DFT results

We ran DFT-PBE on GaPO4 (1 0 0) [I-4] (7.4 Å thick layer) (remark: doubtful: it includes the strain energy of another functional's geometry) and found that its surface formation energy is 0.88 J m-2.
We ran DFT-PBE on jadeite (NaAlSi2O6) [C2/c] and found that its average bond length from Al to its 6 closest atoms is 1.954 Å.
When ordered AlP0.5As0.5 [R3m] is calculated with PBE+D3(BJ), the atomic volume is 21.5 Å³/atom.
When MgNiO2 [R-3m] is calculated with AM05, the largest local spin magnetic moment μ_spin is 1.516 Bohr magnetons.
We ran WC on pseudobrookite-type MgTi2O5 (0 0 1) (10.0 Å thick layer) and found that its ionization potential is 5.93 eV.
We ran DFT-PBE on InGaAl2N4 [P3m1] and found that its unit-cell edge length a is 3.251 Å, its unit cell dimension c is 10.66 Å, its crystallographic density Dx is 5.012 g/cm3, its ⟨dNN⟩ is 1.944 Å and its shortest nearest-neighbor distance is 1.881 Å.
When wurtzite GaN (10-10) [P6_3mc] (8.4 Å thick layer) is calculated with GLLB-SC, the calculated energy band gap is 2.95 eV. In the lab, bulk GaN (wurtzite, P63mc) shows a band gap of 3.4 eV (at Γ).
We ran DFT-PBE on AgBiMo2O8 [I-4] and found that its calculated energy band gap is 2.14 eV.
When Si substituting for Ga (next to 6 Gd and 3 Mg) in MgGdGa [P-62m] (11.1% Si) is calculated with DFT-PBEsol, the unit-cell edge length a is 7.244 Å, the unit cell dimension c is 4.398 Å, the average distance from the dopant site to its 9 nearest neighbors is 2.979 Å and the per-atom volume change ΔV/V0 is -0.635 %.
We ran SevenNet-l3i5 (machine-learned potential) on LaAgF4 [R-3m] (remark: without LO-TO splitting) and found that its ω_max(Γ) is 397 cm^-1.
When rhombohedral Al4C3 [R-3m] is calculated with DFT-PBEsol, the unit-cell edge length a is 3.339 Å, the unit cell dimension c is 24.99 Å, the crystallographic density Dx is 2.973 g/cm3, the ⟨dNN⟩ is 1.966 Å and the shortest nearest-neighbor distance is 1.920 Å. In the lab, it shows a = 3.33, c = 24.89 Å (X-ray diffraction) and a density of 2.99 g/cm³ (specific gravity).
When ZnSnN2 (11-20) [R3m] (6.8 Å thick layer) is calculated with DFT-PBE, the ⟨dNN⟩ is 1.996 Å, the film thickness measured between the outermost atomic centers is 5.296 Å and the shortest nearest-neighbor distance is 1.938 Å.
When V_{Se}^{×} (site 4 of 4) in ordered W0.75Mo0.25Se2 [P-6m2] (supercell of 36 atoms) is calculated with HSE06@PBE (remark: doubtful), the calculated max. energy gap near EF is 0.749 eV.
We ran PET-MAD-S 1.6 (machine-learned potential) on TiNbAlC [P63mc] and found that its ΔEf is -0.75 eV/atom.
We ran DFT-PBE on v_{Ta}^{×} in TaV2 Laves phase [Fd-3m] (supercell of 24 atoms) (remark: doubtful: the average over energy may be far from the value at the Fermi level itself, and can even change the other way) and found that its DOS near EF (about ±0.4 eV) is 1.256 states/eV per atom.
We ran HSE06@PBE on spinel MgGa2O4 and found that its calculated energy band gap is 5.00 eV.
When HfZrTiN3 [P3m1] is calculated with MS2, the DOS near EF (about ±0.4 eV) is 0.339 states/eV per atom.
When Au3AgIn (11-20) [P3m1] (6.9 Å thick layer) is calculated with DFT-PBEsol (remark: doubtful: it includes the strain energy of another functional's geometry), the surface formation energy is 0.86 J m-2.
When V_{Hf}^{×} (next to 3 C and 3 N) in Hf3Ti3C2N4 [Cm] (36 atoms per supercell, pure elements as reference) is calculated with MACE-MPA-0 (machine-learned potential), the ΔEf is 4.74 eV.
When Na3Sn [I4/mmm] is calculated with DFT-PBEsol, the atomic volume is 27.4 Å³/atom.
We ran DFT-PBE on the (11-20) surface of MgCdTe2 [R3m] (9.3 Å film) and found that its ionization potential is 5.59 eV.
We ran DFT-PBE on a neutral Y vacancy in rock-salt YS [Fm-3m] (32-atom cell) and found that its avg. 1NN radial relaxation around the defect (+ outward, − inward) is -0.015 Å and its maximum atomic displacement in the host lattice is 0.015 Å.
When In3AsSb2 (11-20) [P3m1] (6.8 Å thick layer) is calculated with DFT (LDA), the electron affinity is 4.57 eV.
When Hf substituting for V (site 3 of 3) in Bi3V3N8 [Pm] (1 in 6) is calculated with MACE-MPA-0 (machine-learned potential), the substitution energy E_sub is -1.54 eV.
We ran DFT-PBEsol on ordered Sn0.5Ge0.25Si0.25 (11-20) [R3m] (H-capped slab of thickness 4.2 Å) and found that its distance between the slab's top and bottom atomic planes, not counting H is 2.294 Å and its d_min (non-H atoms only) is 2.391 Å.
When gamma-TiAl (1 1 0) (4.0 Å thick layer) is calculated with DFT-PBE, the calculated energy band gap is 0.00 eV. In experiments on bulk TiAl (phase not stated), the band gap is 0 eV (metallic, no gap).
We ran PBE0 on V_{Se}^{×} (site 3 of 3) in ordered MoS0.5Se1.5 [P3m1] (supercell of 24 atoms) and found that its calculated max. energy gap near EF is 1.233 eV and its calculated gap between the highest occupied and lowest unoccupied levels is 1.233 eV.
When NiAs-type RhBi (10-10) (14.5 Å thick layer) is calculated with DFT-PBE, the ⟨dNN⟩ is 2.749 Å, the film thickness measured between the outermost atomic centers is 13.03 Å and the shortest nearest-neighbor distance is 2.699 Å.
When LiAlO2 (0 0 1) [P4_12_12] (9.4 Å thick layer) is calculated with PW91, the calculated energy band gap is 3.80 eV.
We ran DFT (LDA) on Cs4Ag2SbBi [Amm2] and found that its harmonic mean of the directional hole effective masses is 1.299 m₀.
When zinc blende CdTe (1 1 0) (18.4 Å thick layer) is calculated with PBEsol+D3, the calculated minimum direct energy gap is 1.246 eV. In experiments on bulk CdTe (β, F-43m), the band gap is 1.44 eV (300 K).
We ran DFT-PBE on As substituting for S in ReSTe [F-43m] (25% As) and found that its unit-cell edge length a is 10.20 Å, its average distance from the dopant site to its 3 nearest neighbors is 2.498 Å and its per-atom volume change ΔV/V0 is 0.368 %.